DFT results

* free-standing ZrO<sub>2</sub> slab (parent phase: monoclinic P21/c, orientation: (010), cation layers: 6), NH substituted for O on both faces, 2 per face per 27 Å² cell: r²SCAN+rVV10 (remark: the same calculation in HSE06 missed its lab check; sensitive to the arrangement of H; the k-mesh can miss a band edge) ionization energy from the bulk VBM averaged over both surfaces 5.95 eV
* unsupported (101) nanosheet comprising 8 cationic layers of orthorhombic Pca21-Hf<sub>0.5</sub>Zr<sub>0.5</sub>O<sub>2</sub>, polarization along the c axis, alternating Hf/Zr layers, OH⁻ added to the positive side and H⁺ to the negative side, 2 of each per 37 Å² surface cell: one-shot HSE06 on r²SCAN+rVV10 orbitals and geometries (remark: not checked against measurements; it may have no barrier to the lower form; sensitive to the arrangement of H; only metastable; the k-mesh can miss a band edge) ionization potential of the positively poled surface 6.53 eV, ionization energy (IE) at the face with negative polarization charge 5.96 eV, electron affinity (positive polarization face) 1.78 eV, EA (negative polar face) 1.21 eV, calculated band-gap energy (counting any surface states) 4.8 eV
* unsupported (111) nanosheet comprising 5 cationic layers of orthorhombic Pca21-HfO<sub>2</sub>, polar c axis, coverage of 3 NH<sub>3</sub> per 45 Å² on each face: one-shot HSE06 on r²SCAN+rVV10 orbitals and geometries (remark: not checked against measurements; sensitive to the arrangement of H; the k-mesh can miss a band edge) ionization potential of the positively poled surface 3.55 eV, ionization energy (IE) at the face with negative polarization charge 5.14 eV
* free-standing (100)-cut membrane of rutile-structured SnO<sub>2</sub> (P42/mnm) comprising 6 cationic layers, double-sided adsorption, 2 HF per side per (2×1) cell of 30 Å²: r²SCAN+rVV10 (remark: the same calculation in HSE06 missed its lab check; sensitive to the arrangement of H; the k-mesh can miss a band edge) ionization energy from the bulk VBM averaged over both surfaces 8.44 eV
* a free-standing (112) film of 6 cation layers cut from anatase (I41/amd) TiO2, with 4 H2O taken up on each face per 29 Å² cell: one-shot HSE06 on r²SCAN+rVV10 orbitals and geometries (remark: this method missed its lab check; some molecules are loosely bound and turn easily; sensitive to the arrangement of H; the k-mesh can miss a band edge) ionization energy from the bulk VBM averaged over both surfaces 7.96 eV
* free-standing (110) film of 3 cation layers cut from zinc blende (F-43m) AlN, indices defined for lattice constants 4.4, 4.4, 4.4 Å, nothing adsorbed: r²SCAN+rVV10 (remark: the same calculation in HSE06 missed its lab check; the k-mesh can miss a band edge) ionization energy from the bulk VBM averaged over both surfaces 6.29 eV